DFT-HSE06 run on Pt₄Mo(100) (I4/m), 15.5 Å thick finished: DOS within ~0.2 eV of EF = 0.536 states/eV per atom
rVV10 run on skippenite (Bi2Se2Te) (R-3m), C substituting for Se, 1 in 14 (remark: doubtful) finished: substitutional energy = 5.22 eV
HSE06+D3(BJ) run on MoWNbSe₆ (Cm), nanosheet, 2-layer (remark: doubtful: the average over energy may be far from the value at the Fermi level itself, and can even change the other way) finished: DOS within ~0.2 eV of EF = 0.368 states/eV per atom
HSE12s run on TiHf₅N₅ (C2/m), neutral missing nitrogen atom (site 1 of 3), 33-site supercell finished: DOS within ~0.4 eV of EF = 0.355 states/eV per atom
DFT-PBEsol run on FeAgRb₂F₆ (Fm-3m), mercury substitutional on silver, site fraction 1/4 (remark: not the ground state; doubtful) finished: substitutional energy = 0.43 eV
DFT-PBEsol run on AlCu₂Ag(100) (Pmmn), 12.9 Å thick finished: vacuum work function = 4.86 eV
BEEF-vdW run on A15 AuTa₃, niobium substitutional on gold, site fraction 1/8 finished: DOS within ~0.4 eV of EF = 1.043 states/eV per atom
PBEsol+D3(BJ) run on RbHS (P21/m), (010) surface, 15.1 Å film finished: valence band maximum below the vacuum level = 4.47 eV
PET-OMat-S (machine-learned potential) run on Co₂Lu₃YMg₃ (Pm) finished: isotropic aggregate VS = 1.952 km s⁻¹, Debye temperature from elastic constants = 227.5 K
DFT-PBEsol run on BSe, sheet finished: CBM depth below vacuum = 2.82 eV
DFT-r2SCAN run on cesium nickel tribromide (P6₃/mmc), neutral hydrogen interstitial, 30-site supercell finished: total magnetization of the cell = 11 μ_B, highest spin moment of any atom = 1.552 μ_B
rSCAN run on Al₅FeSc (P4/mmm) (remark: doubtful: the average over energy may be far from the value at the Fermi level itself, and can even change the other way) finished: DOS within ~0.4 eV of EF = 0.413 states/eV per atom
DFT-r2SCAN run on body-centered cubic vanadium metal(11-20), 10.7 Å thick finished: vacuum work function = 4.88 eV [experiment: V (bcc, Im-3m): work function = 4.11 eV (photoelectric)]
DFT-PBEsol run on AgHg2AlS4 (I-42m), Pb substituting for Ag, 1 in 5 finished: computed max. energy gap near EF = 0.622 eV, computed HOMO-LUMO gap = 0.000 eV
DFT-r2SCAN run on Al₃In₂RhY₃(10-10) (P-62m), 6.2 Å thick (remark: doubtful) finished: DOS within ~0.2 eV of EF = 0.898 states/eV per atom
DFT (LDA) run on calcium iridate (P6₃22) finished: DOS within ~0.4 eV of EF = 0.463 states/eV per atom
DD-r2SCANH run on gallium antimonate (Pnc2) finished: computed VBM–CBM gap = 4.00 eV
HISS run on GeAsSe, silicon substitutional on arsenic in a sheet, site fraction 1/12 (remark: doubtful: the k-mesh, or the interpolation on it, may be too coarse) finished: total magnetization of the cell = 1 μ_B, highest spin moment of any atom = 0.290 μ_B
TASK run on CrWB(100) (Immm), 6.1 Å thick finished: vacuum work function = 3.84 eV
DFT-PBEsol run on In₅IrZr (P4/mmm), neutral zirconium-on-indium antisite (12-fold site), 28-site supercell finished: DOS within ~0.4 eV of EF = 0.477 states/eV per atom
DFT-r2SCAN run on gamma-trititanium pentaoxide (C2/c), nitrogen substitutional on oxygen (site 1 of 3), site fraction 1/20 finished: substitutional energy = 2.31 eV
optPBE-vdW run on Cs2KRbTe4Se2 (Cm) finished: computed VBM–CBM gap = 0.46 eV
PET-MAD-S 1.6 (machine-learned potential) run on CuIr₂Ta (I4/mmm) finished: wavenumber of the lowest-lying optical phonon at the Brillouin zone centre (negative if imaginary) = 129.3 cm-1
DFT-HSE06 run on AlSnS2 (I4/mcm), (100) surface, 3.9 Å film finished: computed VBM–CBM gap = 0.00 eV
optB88-vdW run on Co₄W₂Nb₅Ti (I4/mmm) (remark: doubtful: the result may owe much to the strain of another method's geometry) finished: total magnetic moment per atom = 0.35 μB/atom
PET-OMat-S (machine-learned potential) run on SrNi2Zn3 (P6/mmm) finished: average volume per atom = 16.9 Å³/atom
DFT-HSE06 run on Zr4C2NO (Cmmm) finished: bulk modulus K = 242 GPa
rev-vdW-DF2 run on Mo₄Se₃Te₅ (Cm) (remark: doubtful) finished: electron band mass = 0.55 m₀
optPBE-vdW run on Pd₂Ge₃ (Pnma) finished: DOS within ~0.4 eV of EF = 0.262 states/eV per atom
DFT (LDA) run on Cs2AgPbBr5Cl (I4mm) finished: DOS within ~0.4 eV of EF = 0.146 states/eV per atom, ΔH_mix relative to Cs₂AgPbCl₆ (I4/m) and Cs₂AgPbBr₆ (I4/m) = 2.698 meV per atom
SevenNet-0 (machine-learned potential) run on IrGe4 (P3121), Re substituting for Ir, 1 in 6 finished: substitutional energy = 1.06 eV
DFT-r2SCAN run on FeRhNi2 (P4/mmm), Cu substituting for Fe, 12.5% Cu finished: DOS within ~0.4 eV of EF = 0.719 states/eV per atom, spin polarisation near the Fermi level = -39.43 %, total magnetization of the cell = 40.7 μ_B, highest spin moment of any atom = 3.275 μ_B